With WC, we obtain for MnPtCoFe (Pmmm) (remark: not the ground state) a D(E) averaged from about 0.2 eV below to about 0.2 eV above EF of 1.526 states/eV per atom, an avg. Fermi velocity vF of 2.580 10⁵ m/s, an electron spin polarization in an energy window around EF of 44.23 % and a maximum local spin moment of 2.027 μB.
With PBEsol, we obtain for SiTeO₄ (Cmmm) (constrained to the GeTeO₄ lattice) (remark: without LO-TO splitting) a maximum zone-center phonon frequency (no LO-TO splitting) of 665 1/cm.